PET-OMat-S (machine-learned potential) predicts that the Ga_Zn defect (next to 1 S and 3 Se) in Zn2SSe (space group P63mc) (1 of 16 replaced) has an energy of substitution of 0.9 eV.

PBE predicts that the (110) surface of TaTiRu2 (space group P4/mmm) (8.8 Å film) has a mean NN distance of 2.631 Å, a z_max − z_min of the slab's atomic positions of 6.758 Å and a shortest interatomic distance of 2.554 Å.

PBEsol predicts that the (010) surface of W2Mo (space group Fmmm) (4.5 Å film) has a surface formation energy of 3.3 J m⁻².

PBEsol gives the Cl_O defect (site 3 of 4) in Hf2AgLaO6 (space group Pmn21) (1 of 24 replaced) (remark: doubtful: it includes the strain energy of another functional's geometry) an energy of substitution of 4.5 eV.

LDA predicts that Nb2ScLaO8 (space group C2) has a Voigt–Reuss–Hill shear modulus of 57.94 GPa, a modulus of elasticity (Hill average) of 155.8 GPa, a polycrystalline Poisson's ratio ν (Hill average) of 0.344, an isotropic aggregate V_P of 6.474 km s⁻¹, a polycrystalline shear wave velocity of 3.155 km s⁻¹ and a Debye temperature Θ_D from the average sound velocity of 463.1 K.

PBE gives the gadolinium antimonide (001) surface (space group Fm-3m) (d_slab = 15.3 Å) a highest spin magnetic moment among all atomic sites of 7.098 μ_B.

HSE06 gives the N_O defect (1-fold site) in orthorhombic vanadium(V) oxide (space group Pmmn) (10% N doping) a calculated widest DOS gap near the Fermi level E_F of 0.296 eV, a calculated HOMO-LUMO gap of 0.000 eV, a net magnetic moment of the simulation cell (spin only) of 1 μ_B and a highest spin magnetic moment among all atomic sites of 0.776 μ_B. When undoped V2O5 (Pmmn) is measured, the band gap is 2.23 eV.

PW91 predicts that LuCu5 (space group F-43m) has an electronic DOS in a window of about ±0.4 eV centered on the Fermi energy of 0.488 states/eV per atom.

PBEsol gives the Se_Sb defect in AlInSb2 (space group P-4m2) (1 of 16 replaced) (remark: doubtful: it includes the strain energy of another functional's geometry) an energy of substitution of -0.3 eV.

PBEsol gives the zinc germanium nitride (11-20) surface (space group P3m1) (d_slab = 4.8 Å) (remark: doubtful: it includes the strain energy of another functional's geometry) a surface formation energy of 1.4 J m⁻².

PBEsol gives Sn2Ge2S5Se3 (space group Cm) (remark: doubtful) an electronic DOS in a window of about ±0.4 eV centered on the Fermi energy of 0.139 states/eV per atom.

MACE-MPA-0 (machine-learned potential) gives Ru substituting for Co in Co (space group Fm-3m) (1 in 27) an energy of substitution of 0.7 eV.

PBE predicts that the tantalum mononitride (10-10) surface (space group P-62m) (d_slab = 15.1 Å) has a surface formation energy of 3.3 J m⁻².

LAK gives Mo2W2S7Te (space group P3m1) a calculated HOMO-LUMO gap of 0.033 eV.

LDA predicts that a 2D form of MoSeTe (space group P-3m1) (2L) has a valence band maximum below the vacuum level of 5.8 eV.

SevenNet-l3i5 (machine-learned potential) gives the Al3CuNiPt (110) surface (space group P4mm) (d_slab = 8.4 Å) a surface formation energy of 1.0 J m⁻².